DFT (r2SCAN) gives the perfect 60° dislocation in InAs (F-43m) (Burgers vector 1/2⟨110⟩, line along ⟨110⟩, glide plane (111), core structure: glide set, with a 5/7 ring and a single period, dipole array with cores 21 Å apart) (remark: not checked against measurements; the cell has little or no gap, so it may not be converged) a core energy (core radius b, mean of the As and In cores) of 0.237 eV/Å and a line energy (core and elastic parts, mean of the As and In cores) of 0.726 eV/Å.
r2SCAN+rVV10 predicts that the etch step *MoO2F + *F → MoO2F2(g) (the Mo is an adatom, and takes F from the terrace) on Mo(110) + 3.6 F nm⁻² (terrace) (1.12 nm² cell) (remark: not checked against measurements) has an activation barrier (from the start of the path) of 0.76 eV, a reverse barrier (from the adsorbed products) of 0.40 eV and an overall barrier (largest rise from any state to a later one, desorption included) of 4.72 eV.
r2SCAN ΔSCF on HSE06 geometries gives a Zr atom (bonded to 8 O at 2.05 to 2.48 Å; 2.1 Å into the amorphous Hf0.5Zr0.5O2 from the interface) in a stack of a-Hf₀.₅Zr₀.₅O₂/a-SiO₂ stack (remark: atoms' shifts narrowly missed their lab check; one small model of the interface) a core-level Zr 3d binding-energy shift (relative to the mean line inside the amorphous Hf0.5Zr0.5O2) of 0.38 eV.
r2SCAN+rVV10 gives rearranged bare monoclinic HfO₂(001) after adsorption of 5.7 HCl/nm² (1.05 nm² cell) (remark: a rebuilt layer, which a real surface needn't reach) a mean Bader charge before the modification (surface Hf bonded to 1 Cl of the added atoms) of 2.65 e, a mean Bader charge after the modification (surface Hf bonded to 1 Cl of the added atoms) of 2.69 e, a mean length of the intact back bonds to O before the modification (surface Hf bonded to 1 Cl of the added atoms) of 2.099 Å and a mean length of the intact back bonds to O after the modification (surface Hf bonded to 1 Cl of the added atoms) of 2.113 Å.
PBE0-D3(BJ)//ωB97X-D3(BJ) gives gaseous MoFCl4⁻ (triplet, anion of: tetrachlorofluoromolybdenum) (remark: the singlet is spin-contaminated, so the true gap is probably about twice this) an electronic energy of the singlet relative to the triplet of 0.33 eV.
DFT (r2SCAN) gives an O atom (neighbours Ga at 1.87 Å (which has 4 O), Ga at 1.89 Å (4 O), Ga at 2.04 Å (4 O); 2.21 Å from the defect) at an O vacancy holding two H (charge 0; as two H on metals; the missing O was bonded to 2 In and 2 Ga; nearest metals Ga at 1.8 Å, In at 2.1 Å, Ga at 2.4 Å, In at 2.5 Å and In at 3.6 Å) in amorphous InGaZnO₄ generated with a cooling rate of 270 K/ps (remark: such values missed their lab check; a learned potential made the glass) a quadrupole coupling C_Q of ¹⁷O of 5.66 MHz and a field-gradient asymmetry η of 0.41.
r2SCAN+rVV10 predicts that one Hf atom on free-standing pristine graphene (where it lands, in a periodic sheet of 72 atoms) has a work function (on the atom's side) of 3.78 eV.
ωB97M-V//ωB97X-D3(BJ) predicts that gaseous Ca(O2CH)2 (name: bis(formato)calcium) (remark: not checked against measurements) has a vertical ionization energy of 11.07 eV, an adiabatic ionization energy (the cation is rearranged) of 9.88 eV, an adiabatic electron affinity of 0.14 eV and an anion vertical detachment energy of 0.52 eV.
ωB97M-V//PBE0-D3(BJ) predicts that the gas-phase reaction V(OEt)4 + NH3 → V(NH2)(OEt)3 + EtOH (remark: not checked against measurements; the barrier from the reactants' complex may be much higher) has an activation enthalpy at 298 K (one step, from separated reactants) of 53.6 kJ/mol, a Gibbs energy of activation at 298 K and 1 bar (one step, from separated reactants) of 104 kJ/mol, a Gibbs energy of activation at 500 K and 1 bar (one step, from separated reactants) of 139 kJ/mol and a Gibbs energy of activation at 700 K and 1 bar (one step, from separated reactants) of 172 kJ/mol.
DFT (r2SCAN) gives vacancy-assisted Mo migration in RuAl (ruthenium aluminide) (Pm3̄m, No. 221) (on Al's site, paired with a vacancy of Al) (remark: not checked against measurements; the vacancy wasn't relaxed in its final electronic state) a solute-vacancy binding energy (positive if they attract) of 0.01 eV.
DFT-PBEsol predicts that a two-dimensional NbOCl₂ monolayer with the NbOI₂-type lattice (at -2% strain along the halogen-bridged axis with the other axis held, relaxed from a polar start) (remark: not checked against measurements) has a lattice constant along the metal-oxygen chain axis of 3.868 Å, a lattice constant along the halogen-bridged axis of 6.517 Å, a thickness between its outer atomic planes of 3.88 Å, a metal dimerization (long minus short metal-metal distance across the halogen bridges) of 0.727 Å, an in-plane 2D polarization of 151 pC/m and an effective charge of a metal atom over its polar displacement of 10.1 e.
RPBE//rev-vdW-DF2 gives *CH₂CCHC → *CHCCHC + *H over Ir(111) (remark: not checked against measurements) a reaction energy (each species adsorbed separately) of 0.25 eV.
r2SCAN+rVV10 gives the reaction Si-O + HF → Si-F + H-O of one molecule with one Si-O bond in SiOCN glass (H atomic fraction 11%, model stoichiometry Si₄₀O₄₀N₁₈C₁₀H₁₄) (at one 1.63 Å bond picked as typical, with the attacked Si bonded to 2 O, 1 N and 1 C, and the leaving O to 2 Si at an angle of 126° to the bond) (remark: the glass is a bond-switching model) a zero-point correction to the energy of the molecule beside the bond before it reacts (relative to the free gas and the empty glass) of 0.07 eV.
HSE06-D3(BJ)//r2SCAN+rVV10 predicts that the ligand transfer F* + HCOOH → HCOO* + HF, which hands HCOO to a top Al atom (originally bonded to 3 O and 3 F) on fluorinated α-Al₂O₃(0001) with 15.3 F/nm² (1.37 nm² cell) (remark: not checked against measurements) has an adsorption energy before reaction (negative if bound) of -0.26 eV.
HSE06+rVV10 on r2SCAN+rVV10 geometries gives single Re atom on freestanding pristine monolayer GaS (remark: the same calculation in r2SCAN+rVV10 missed its lab check; may not be converged; a second code binds it more weakly; the highest hop lies on one face, not in the crossing) an energy relative to the free atom (at the transition state for passing through) of -0.03 eV.
HSE06-D3(BJ)//r2SCAN+rVV10 gives the reaction Si-O-H* + HfCl4 → Si-O-HfCl3* + HCl (next cycle's ligand exchange; following O-H* + SiCl4 → O-SiCl3* + HCl and then O-SiCl3* + H2O → O-SiCl2(OH)* + HCl and then O-SiCl2(OH)* + H2O → O-SiCl(OH)2* + HCl and then O-SiCl(OH)2* + H2O → O-Si(OH)3* + HCl; the grafted Si is bonded to one O of the surface) on OH-terminated α-cristobalite SiO₂(101), 4.9 single SiOH/nm² (1.63 nm² cell) (remark: not checked against measurements) an adsorption energy before reaction (negative if bound) of -1.53 eV, a reaction energy (from the separated reactants to the separated products) of -0.64 eV, a reaction energy (from the separated reactants to the adsorbed products, before desorption) of -0.94 eV and a desorption energy of the gaseous product of 0.30 eV.